First-principles data

crystal, system, theory, remark, result
reaction Si3H8* → SiH3SiH2SiH2* + H* on Si-terminated tetragonal MoSi2(112) precovered with 4.0 N(CH3)2 per nm², supercell area of 1.24 nm², optB88-vdW//rev-vdW-DF2, the same calculation in rev-vdW-DF2 missed its lab check on clean surfaces' barriers, reaction barrier measured from the adsorbed reactant 0.93 eV; reverse activation energy relative to the separately adsorbed products 1.37 eV; transition-state energy relative to the gas-phase reactant 0.32 eV
reaction Ru(CH2CHCHCH2)(PhEt)* → Ru(CH2CHCHCH2)* + PhEt* on Ru(0001) precovered with 10.1 H per nm², "1.59 nm² cell, PhEt: ethylbenzene", rev-vdW-DF2, "this method missed its lab check on clean surfaces' barriers; an adsorbate's ring lies on the surface, and has nearly left its metal; the search may have missed a lower arrangement of the layer", reaction barrier measured from the adsorbed reactant 0.18 eV
CoSi2(110) surface step SiCH2CHCH2(a) → CH2CHCH2(a) + Si(a) (Co/Si-terminated face), -, rev-vdW-DF2, this method missed its lab check, reaction barrier measured from the adsorbed reactant 0.90 eV
conversion of surface-bound CH3CH2OH to surface-bound CH3CH2O and one H adatom on Rh(111) with acac preadsorbed at an areal density of 1.9 nm⁻², "1.57 nm² cell, acac: acetylacetonate", RPBE//rev-vdW-DF2, "the barrier may be too high, as the path starts above the reactants' lowest state; the reactant is unbound in this method, so this means little", reaction barrier measured from the adsorbed reactant 1.23 eV
"surface Al–N(CH3)2 bond scission, Al(N(CH3)2)3Cl* → Al(N(CH3)2)2Cl* + N(CH3)2*, on the Al-terminated (110) surface of D023 ZrAl3", -, rev-vdW-DF2, this method missed its lab check, reaction barrier measured from the adsorbed reactant 0.34 eV
the reaction Ti(N(CH3)2)2Cl2* → Ti(CH3NCH2)(N(CH3)2)Cl2* + H* on Si/Ti-terminated C54-TiSi2(131) (axes a < b < c), -, rev-vdW-DF2, "this method missed its lab check; the barrier may be too low, as DFT didn't follow the whole path; it probably has a faster way to split", reaction barrier measured from the adsorbed reactant 0.97 eV; transition-state energy relative to the gas-phase reactant -2.33 eV
CH3CH2CH3* → CH3CH2CH2* + H* step on the (101) face of Al/Cu-terminated θ-CuAl2, -, optB88-vdW//rev-vdW-DF2, the same calculation in rev-vdW-DF2 missed its lab check, reaction barrier measured from the adsorbed reactant 1.65 eV; transition-state energy relative to the gas-phase reactant 1.31 eV
elementary step SiH2Cl2* → SiH2Cl* + Cl* on NiSi(111) (Ni/Si termination) precovered with 1.9 ethylcyclopentadienyl (EtCp) per nm², supercell area of 1.54 nm², rev-vdW-DF2, "this method missed its lab check on clean surfaces' barriers; an adsorbed state may be short-lived; only an estimate, as no saddle converged", reaction barrier measured from the adsorbed reactant 0.02 eV